DFT results

* SiF* → F* + Si* on W(110): harmonic transition-state theory on RPBE//rev-vdW-DF2 log10 of the forward rate constant in s⁻¹ (200 °C) 0.7, log10 of the forward rate constant in s⁻¹ (300 °C) 2.8, log10 of the forward rate constant in s⁻¹ (400 °C) 4.3, log10 of the backward rate constant in s⁻¹ (300 °C, per site at unit coverages) 7.3
* amorphous InGaZnO4 (cooled at 270 K/ps), O atom (bonded to 3 Zn; to 4 Zn without the defect; 2.69 Å from the defect) at interstitial H (charge +1; as a hydroxyl; nearest metals Zn at 2.3 Å, In at 2.6 Å, Ga at 2.6 Å, Zn at 2.7 Å and In at 3.0 Å): LAK on r²SCAN geometries (remark: such values missed their lab check; a learned potential made the glass) quadrupole coupling C_Q of ¹⁷O 5.88 MHz
* Si(111) with a full layer of H, one on each top Si atom, etch step F2(g) → F (on a further Si) + F (on the site's own Si), with the surface's Si-Si (the named bond) and Si-Si parted (the first reaction of F2 near the Si-Si back bond of (*Si)2SiF2; once the site has reacted with 1 HF), 1.15 nm² cell: r²SCAN+rVV10 (remark: this method missed its lab check on barriers; another bond may react more easily; no saddle was found) activation barrier (from the start of the path) 0.00 eV
* Al-doped tetragonal (P42/nmc) ZrO$_2$ with Al on 6.25% of cation sites and compensating vacancies on 1.56% of O sites, stress-free, one quasi-random Zr30Al2O63 cell: r²SCAN (remark: not checked against measurements) shortest edge of the pseudocubic cell 5.076 Å, middle edge of the pseudocubic cell 5.077 Å, longest edge of the pseudocubic cell 5.219 Å
* the Hf adatom on Si-terminated C49 HfSi2(021), ideal cut: PBEsol (remark: the same calculation in r2SCAN missed its lab check on pure metals' adatoms; a lower path may exist; another, rearranged cut of this plane is lower; this ideal face wouldn't be stable in equilibrium) migration barrier (along [100]) 1.50 eV, activation energy of diffusion, formation plus migration (along [100], stoichiometric crystal at 300 °C) 3.39 eV, migration barrier (across [100]) 2.01 eV, activation energy of diffusion, formation plus migration (across [100], stoichiometric crystal at 300 °C) 3.91 eV
* orthorhombic B$_3$Nb$_2$ [Cmcm], r2SCAN structure, axes c < a < b: PBEsol ballistic conductance per area (across the (111) plane) 0.733 ×10¹⁵ S/m²
* α-quartz SiO$_2$(0001) with a silanol number of 9.7 OH/nm² (all geminal), etch step (*O)Si(OH)3 + HF(g) → *OH + SiF(OH)3(g) (HF breaking the last Si-O back bond; once the site has reacted with 1 H2O), 1.44 nm² cell: RPBE//r²SCAN+rVV10 (remark: not checked against measurements) adsorption energy before reaction (negative if bound) -0.08 eV, reaction energy (from the separated reactants to the separated products) -0.58 eV, reaction energy (from the separated reactants to the adsorbed products, before desorption) -0.98 eV, desorption energy of the gaseous product 0.40 eV
* clean CoSi$_2$(111) with the surface stacking sequence Si/Co/Si, surface Si atom (bonded to 3 Co and 3 Si, and to C of the adsorbate; level with the adsorbate-free surface's top heavy atom) beside reacted AlMe2Cl (split into CH3AlCl (on Co and Si) and CH3 (on Si)), coverage 0.91 per nm²: r²SCAN ΔSCF on r²SCAN+rVV10 geometries (remark: its lab check passed, but had no case like this; other products may be lower) core-level Si 2p3/2 binding energy (from the Fermi level, calibrated to one measured line) 98.98 eV, core-level Si 2p3/2 binding-energy shift (relative to the substrate's own line) -0.41 eV, initial-state part of the Si 2p3/2 shift (relative to the substrate's own line) -0.41 eV, final-state (screening) part of the Si 2p3/2 shift (relative to the substrate's own line) 0.00 eV
* N$_2$* → 2 N* on Si-precovered Mo(110) (16.9 Si/nm²), 1.12 nm² cell: RPBE//rev-vdW-DF2 (remark: the barrier may be too high, as the path starts above the reactants' lowest state; a lower path, on which other bonds change too, may exist) activation barrier from the adsorbed reactant 2.03 eV, reverse activation barrier from the separately adsorbed products 2.89 eV, energy of the transition state relative to the gas-phase reactant 2.09 eV
* a free-standing (111) film of 5 cation layers cut from monoclinic (P21/c) ZrO2, 2×1 cell, bare: r²SCAN on r²SCAN+rVV10 geometries (remark: not checked against measurements) surface energy (mean of both faces) 1.34 J/m², energy relative to the bulk monoclinic (P21/c) phase 413.2 meV per cation, magnitude of the difference between its faces' vacuum levels 0.00 eV
* atomic chlorine incorporated interstitially just below the Al-terminated (110) facet of Al$_3$Ta, 1.4 Cl atoms/nm², most stable site 2.15 to 5 Å deep: BEEF-vdW on rescaled rev-vdW-DF2 geometries (remark: the same calculation in rev-vdW-DF2 missed its lab check on pure metals; metastable, as a structure with a displaced host atom lies over 1 eV lower) absorption energy (Cl taken from gaseous HCl minus ½ H2, negative if exothermic) 5.63 eV, energy relative to Cl on the surface 7.16 eV
* single Pd atom on freestanding monolayer h-BN with one N vacancy, where it lands from below: r²SCAN+rVV10 (remark: this method missed its lab check) height above the sheet's mid-plane -1.53 Å
* subsurface interstitial B under the Ru/Si-terminated CsCl-type RuSi(110) surface, 1.4 B atoms/nm², most stable site up to 2.15 Å deep: RPBE on rescaled rev-vdW-DF2 geometries (remark: the same calculation in rev-vdW-DF2 missed its lab check on pure metals; a host atom moved far off its site) absorption energy (B taken from gaseous BH3 minus 3/2 H2, negative if exothermic) 0.33 eV, energy relative to B on the surface 0.19 eV
* Cl-covered Si(001)-2×1, with one Ge atom just under the site, reaction SiH4(g) + Cl* → H* + SiH3Cl(g) (exchange with a surface group; the two bonds swap partners) at a surface Si atom, 2.36 nm² cell: ωB97M-V//r²SCAN+rVV10 with a CCSD(T) cluster correction (remark: not checked against measurements) adsorption energy before reaction (negative if bound) -0.15 eV, reaction energy (from the separated reactants to the separated products) -0.02 eV, reaction energy (from the separated reactants to the adsorbed products, before desorption) -0.07 eV
* elementary step Ti(NH$_2$)Br$_3$* + H* → Ti(NH$_2$)Br$_2$* + HBr* on N/Ti-terminated TiN(100): harmonic transition-state theory on rev-vdW-DF2 (remark: this method missed its lab check on barriers; freeing the products takes more than this barrier; only an estimate, as no saddle converged; a reactant or product has no intact minimum) log10 of the forward rate constant in s⁻¹ (200 °C, per site at unit coverages) -7.8, log10 of the forward rate constant in s⁻¹ (300 °C, per site at unit coverages) -3.8, log10 of the forward rate constant in s⁻¹ (400 °C, per site at unit coverages) -1.0
* a-Si$_3$N$_4$ with 4.3 NH$_2$/nm² and 4.3 NH/nm², reaction N-H* + HfI4 → N-HfI3* + HI at a full inhibitor layer of acetylacetone (enol) (bound by Hacac + NH2* → C5H7O2* + NH3; 3.4 per nm²), 1.16 nm² cell, gas at 10 Pa: transition-state theory on rev-vdW-DF2//r²SCAN+rVV10 (remark: not checked against measurements; from a constrained structure, not a true saddle; its edge-sharing tetrahedra may be unusually reactive; one patch of a glass that a learned potential made; other bonds change too; the final products' energy is unknown; the slab has a lower form; with estimated vibrations) log10 of the net rate per site in s⁻¹, ignoring competing reactions (150 °C) -54.5, log10 of the net rate per site in s⁻¹, ignoring competing reactions (250 °C) -44.6, log10 of the net rate per site in s⁻¹, ignoring competing reactions (350 °C) -37.9
* pseudomorphic Pd on Re(0001): rev-vdW-DF2 (remark: the same calculation in r2SCAN+rVV10 missed its lab check on wetting) energy per atom to add monolayer 1 from the unstrained bulk metal (negative if it wets) -0.61 eV, energy per atom to add monolayer 2 from the unstrained bulk metal -0.12 eV, energy per atom to add monolayer 3 from the unstrained bulk metal 0.10 eV, change in surface energy from the first monolayer, against the bulk metal -1.47 J/m², binding energy per atom of the first monolayer against free atoms (positive if bound) 4.63 eV, energy per atom to bury the first monolayer under the substrate's top layer 1.08 eV
* RuAl [Pm-3m], under a constant hydrostatic pressure of 8 GPa, in tension along [111], other stresses relaxed, stress and strain counted from the hydrostatic state: RPBE (remark: past the first instability in r2SCAN) true tensile stress (at 15% tensile strain) 24.5 GPa, true tensile stress (at 17.5% tensile strain) 24.8 GPa, true tensile stress (at 20% tensile strain) 24.6 GPa, true tensile stress (at 22.5% tensile strain) 24.5 GPa, true tensile stress (at 25% tensile strain) 24.8 GPa, true tensile stress (at 27.5% tensile strain) 24.7 GPa
* solid Ir(C15H23Si2)(cod) (C15H23Si2 has SMILES C[Si](C)(C)c1cc([Si](C)(C)C)[c-]2ccccc12), molecular crystal, space group P21/c, 4 formula units per primitive cell, hypothetical packing copied from the Co analogue: rev-vdW-DF2 density 1.676 g/cm³, lattice constant along the unique axis 13.383 Å
* magnesium aluminate spinel, B substituting for O (B$_{O}$): G₀W₀@r²SCAN + r²SCAN relaxation energies (remark: a charge may not be stable; an unsure finite-size correction; the host's gap may be too narrow; not converged with the cell's size; not checked against measurements) transition level above valence band (-2/-3) 7.88 eV
* amorphous InGaZnO_x (In/Ga/Zn molar ratio 3/2/1), In atom (neighbours O at 2.06, 2.07, 2.10, 2.10 and 2.48 Å; nearest metal Ga at 3.02 Å; 2.33 Å from the defect) at an O vacancy (charge +1; the missing O was bonded to 3 In and 1 Ga; nearest metals Ga at 1.5 Å, In at 1.9 Å, In at 2.3 Å, In at 2.9 Å and Ga at 3.7 Å): LAK on r²SCAN geometries (remark: not checked against measurements; a learned potential made the glass; the isotropic part lacks core polarization; this form is never the stable one in HSE06) isotropic ¹¹⁵In hyperfine coupling -53.5 MHz, principal ¹¹⁵In hyperfine value (smallest in size) -46.6 MHz, principal ¹¹⁵In hyperfine value (middle in size) -56.6 MHz, principal ¹¹⁵In hyperfine value (largest in size) -57.4 MHz
* (201)-oriented monoclinic AlCu surface [C2/m], outer planes as cut: Cu2/Cu/AlCu/Al at depths of 0.0/0.1/0.7/0.8 Å, axes: 12.1 × 4.1 × 6.9 Å: r²SCAN+rVV10//rev-vdW-DF2 (remark: not checked against measurements) work function 4.66 eV
* ordinary oxygen site in the vicinity of the interface of amorphous HfO$_2$ on amorphous InGaZnO$_4$, 3.3 Å into the amorphous HfO2 from interface 2, total charge +1, reaction: O-H → H on another O, sought towards the channel's middle: r²SCAN (remark: one path at one site in one model; the reactants have a lower arrangement; the products have a lower arrangement; only H's modes are counted; not checked against measurements) zero-point correction to the forward barrier (with hydrogen) -0.127 eV, zero-point correction to the forward barrier (with deuterium) -0.090 eV, zero-point correction to the reverse barrier (with hydrogen) -0.138 eV, zero-point correction to the reverse barrier (with deuterium) -0.098 eV, zero-point correction to the reaction energy (with hydrogen) 0.011 eV, zero-point correction to the reaction energy (with deuterium) 0.008 eV
* gas-phase dissociative electron attachment e⁻ + MeCH=NH → CH2CHNH + H⁻, parent molecule: ethanimine: r²SCAN-D4//ωB97X-D3(BJ) (remark: not checked against measurements) thermochemical threshold energy at 0 K 2.96 eV
* wurtzite Al0.67Sc0.33N with B on 2.08% of the cation sites, stress-free, one quasi-random Al31Sc16BN48 cell, single domain: r²SCAN (remark: not checked against measurements) elastic constant C11 307 GPa, elastic constant C12 146 GPa, elastic constant C13 131 GPa, elastic constant C33 210 GPa, elastic constant C44 103 GPa
* In_6 cluster on the clean α-Al$_2$O$_3$(0001) surface, lowest form found, unreacted with the surface: r²SCAN+rVV10 (remark: this method missed its lab check) binding energy per atom against isolated adatoms (positive if bound) 0.50 eV, energy to detach one atom as an isolated adatom 0.60 eV, binding energy per atom against free atoms (positive if bound) 2.28 eV, energy to split into adsorbed clusters of 4 and 2 atoms 0.68 eV, energy to split into adsorbed clusters of 3 and 3 atoms 1.34 eV
* pristine ruthenium (0001) substrate, surface Ru atom (bonded to 9 Ru, and to C of the adsorbate; 0.2 Å above the adsorbate-free surface's top heavy atom) beside intact adsorbed 1,3-dimethylimidazol-2-ylidene, coverage 0.99 per nm²: PBEsol ΔSCF on r²SCAN+rVV10 geometries (remark: its lab check passed, but had no case like this) core-level Ru 3d5/2 binding energy (from the Fermi level, calibrated to one measured line) 279.86 eV, core-level Ru 3d5/2 binding-energy shift (relative to the substrate's own line) -0.13 eV
* reactant complex of the gas-phase abstraction Ru(cymene)(tmm) + H → Ru(cyclo[C(CH(CH2)(CH3))CHCHC(CH3)CHCH])(tmm) + H2, doublet; cymene: p-cymene, tmm: trimethylenemethane: PBE0-D3(BJ)//ωB97X-D3(BJ) (remark: not checked against measurements) enthalpy at 298 K relative to the separated reactants -1.3 kJ/mol
* amorphous Ga-Zn mixed oxide with a molar Ga-to-Zn ratio of 1:5, O atom (neighbours Zn at 1.83 Å (which has 3 O), Zn at 1.89 Å (5 O), Zn at 1.94 Å (4 O); 3.22 Å from the defect) at an O vacancy (charge +2; the missing O was bonded to 4 Zn; nearest metals Zn at 2.3 Å, Zn at 2.7 Å, Zn at 2.8 Å, Zn at 3.4 Å and Zn at 3.7 Å): LAK ΔSCF on r²SCAN geometries (remark: not checked against measurements; a learned potential made the glass; without the cell's charged background, about 0.2 eV higher per unit of positive charge) core-level O 1s binding-energy shift (relative to its element's mean in the defect-free film) -0.86 eV
* Ca-substituted polar orthorhombic HfO$_2$ with Ca on 6.25% of cation sites and 3.12% of the O sites vacant to compensate it, stress-free, one quasi-random Hf30Ca2O62 cell, uniform polarization reversal through the tetragonal structure: r²SCAN+rVV10 (remark: the tetragonal structure is distorted) volume per cation site (at the transition state) 33.57 Å³, calculated band gap (at the transition state) 4.28 eV
* a 4-atom Ru cluster on bare TaC(100), lowest form found, unreacted with the surface: RPBE (remark: the same calculation in r2SCAN+rVV10 missed its lab check; its magnetic state differs between methods) binding energy per atom against isolated adatoms (positive if bound) 0.60 eV, energy to detach one atom as an isolated adatom 0.70 eV, energy per atom relative to the bulk metal 1.16 eV, binding energy per atom against free atoms (positive if bound) 4.82 eV, energy to split into adsorbed clusters of 2 and 2 atoms 0.79 eV
* second transition state of Si-Ge bond rupture in the wet etching of SiGe by aqueous OH⁻ (cluster model SiH(GeH$_3$)(SiH$_3$)-GeH$_3$), 3 further explicit waters, etchant at 1 mol/L, direct path with no adduct; at this point: H transfer: ωB97M-V/SMD//B3LYP-D4 intrinsic atomic orbital charge on the central Si 0.72 e, intrinsic atomic orbital charge on the leaving Ge -0.10 e